Calculated properties

PBEsol gives a (100)-cut slab of AuGeTe4 (around 10 Å in thickness, indices relative to the ordered structure's axes, outermost Te exchanged for Se) a workfunction of 5.42 eV. SCAN+rVV10 gives the (11-20) surface of RuCoCu2Al6 (P3m1) (8.2 Å film) a calculated VBM–CBM gap of 0.00 eV. TASK predicts that a Fe dopant on a Co site (FeCo) in orthorhombic UCoO4 (Imma, #74) (1 out of 4) (remark: doubtful: the moment doesn't fit the electron count, so bands are partly filled on this k-mesh) has a net magnetic moment of the simulation cell (spin only) of 14.21 μ_B and a largest atomic spin magnetic moment of 4.039 μ_B. N12 gives monoclinic tungsten monoboride (WB) (C2/c, #15) an electronic density of states near the Fermi level (within about 0.4 eV) of 0.388 states/eV per atom. PBEsol+U gives the (010) surface of orthorhombic nickel(II) metavanadate (NiV2O6) (Amm2, #38) (film thickness 10.7 Å) an IP of 7.46 eV. PBEsol predicts that tetragonal Pu2Rh2In(100) (P4/mbm, #127) (film thickness 3.7 Å) has a net magnetic moment μ of 2.15 μ_B/atom. r2SCAN+SOC gives Ga substituting for Au in YAuAl (Pnma) (1 in 8) (remark: doubtful: it includes the strain energy of another functional's geometry) an energy of substitution of 0.75 eV. TM gives As on a lattice site (AsIr) in tetragonal iridium (Ir) (I4/mmm, #139) (1 out of 36) (remark: doubtful: it includes the strain energy of another functional's geometry) an energy of substitution of 1.08 eV.